crystal, space group, method, computed band gap Eg [eV]
InAlTe₂S, Cm, TASK, 1.21